Calculated properties

Crystal; Symmetry; Theory; Magnetic moment [μB per atom]
Pu₃K₃SbSe₈; R3̄m; r2SCAN+rVV10; 0.93
MnAsO₄; Cmmm; r2SCAN+U; 0.00
BaYbAgS3; C2/m; DFT (r2SCAN); 0.00
Cu₂GdCsP₂; P3̄m1; DFT (r2SCAN); 1.17